## Ti2VSn (space group P4/mmm), on the lattice of Ti2TaSn
MS-B86bl results
electronic DOS in a window of about ±0.2 eV centered on the Fermi energy: 0.837 states/eV per atom
mean Fermi speed: 2.916 10⁵ m/s

## In2AlP2Sb (space group P3m1), on the lattice of In2GaP2Sb
vdW-DF-cx results
electronic DOS in a window of about ±0.2 eV centered on the Fermi energy: 0.050 states/eV per atom

## Ag4In (space group C2/m)
PBEsol results
electronic DOS in a window of about ±0.2 eV centered on the Fermi energy: 0.281 states/eV per atom
Hill-averaged shear modulus GH: 25.17 GPa
Hill Young's modulus EH: 70.06 GPa
free-carrier plasma energy averaged over all directions: 8.249 eV
orientation-averaged ρλ product: 9.497 10⁻¹⁶ Ω m²
ν_VRH: 0.392

## Ag3Ge (space group Pm-3m)
vdW-DF3-opt2 results
electronic DOS in a window of about ±0.2 eV centered on the Fermi energy: 0.313 states/eV per atom
mean Fermi speed: 10.43 10⁵ m/s

## BaCdPt2In (space group F222)
PBEsol results
remark: doubtful: it relaxed to a cell whose proportions differ from the given one's by over 8%
electronic DOS in a window of about ±0.2 eV centered on the Fermi energy: 0.464 states/eV per atom
Hill-averaged shear modulus GH: 22.86 GPa
Hill Young's modulus EH: 62.98 GPa
C11: 108.0 GPa
C12: 58.64 GPa
C13: 80.25 GPa

## ditantalum silicide (Ta2Si) (space group I4/mcm)
LDA results
electronic DOS in a window of about ±0.2 eV centered on the Fermi energy: 0.571 states/eV per atom

## Zr3S3Se2Te (space group P3m1), -1.6% biaxial strain in the (0001) plane
rVV10 results
electronic DOS in a window of about ±0.2 eV centered on the Fermi energy: 0.229 states/eV per atom
ΔE vs. the undeformed cell: 4.786 meV per atom
average of the two in-plane principal stresses (tension taken as positive): -2.072 GPa

## Mo3N (space group R-3c)
HSE06 results
electronic DOS in a window of about ±0.2 eV centered on the Fermi energy: 0.532 states/eV per atom

## CuPt4 (space group I4/m), +1.6% biaxial strain in the (001) plane
LDA results
electronic DOS in a window of about ±0.2 eV centered on the Fermi energy: 1.203 states/eV per atom
ΔE vs. the undeformed cell: 4.203 meV per atom
average of the two in-plane principal stresses (tension taken as positive): 2.847 GPa

## ZrRuAl2 (space group Cmcm)
LDA (VWN) results
electronic DOS in a window of about ±0.2 eV centered on the Fermi energy: 0.887 states/eV per atom

## Er2BiN2 (space group I4/mmm)
MGGAC results
electronic DOS in a window of about ±0.2 eV centered on the Fermi energy: 1.978 states/eV per atom
spin polarization P close to the Fermi level: -81.55 %
maximum local spin moment: 2.933 μB

## MnIn (space group P6/mmm), +2% uniaxial strain along [11-20], other dimensions held
LDA results
electronic DOS in a window of about ±0.2 eV centered on the Fermi energy: 1.252 states/eV per atom
spin polarization P close to the Fermi level: -54.52 %
maximum local spin moment: 3.312 μB

## W2Ga (space group I4/mcm)
r2SCAN results
electronic DOS in a window of about ±0.2 eV centered on the Fermi energy: 0.585 states/eV per atom

## LaIrNi (space group Imma)
r2SCAN results
electronic DOS in a window of about ±0.2 eV centered on the Fermi energy: 0.658 states/eV per atom
free-carrier plasma energy averaged over all directions: 3.475 eV
orientation-averaged ρλ product: 14.85 10⁻¹⁶ Ω m²

## Zr2TaRh (space group P4/mmm), on the lattice of Ti2TaRh
WC results
electronic DOS in a window of about ±0.2 eV centered on the Fermi energy: 0.778 states/eV per atom
mean Fermi speed: 4.558 10⁵ m/s

## Fe2NiPd (space group Cmmm), on the lattice of Fe2PtPd
r2SCAN results
electronic DOS in a window of about ±0.2 eV centered on the Fermi energy: 0.722 states/eV per atom
mean Fermi speed: 4.105 10⁵ m/s
spin polarization P close to the Fermi level: -65.49 %
maximum local spin moment: 3.265 μB